Computed values

1. IrH₃F₃···AlH₂F product complex formed by gas-phase ligand exchange between IrH₂F₄ and AlH₃, spin-1/2 state: ωB97X-D3(BJ) F–Al distance for the extra bond between the two reactants 1.80 Å, Mayer bond order of the additional F–Al bond between the two reactants 0.68, H-H bond length, additional bond between the reaction partners 1.07 Å, H–H Mayer bond order (additional bond between the reactants) 0.30, Hirshfeld charge of the first reactant fragment -0.46 e, total spin population on the atoms of the first reactant 0.04